compound; space group; method; enthalpy of formation [eV per atom]
PtCuGe2; Pnnm; RPBE; -0.22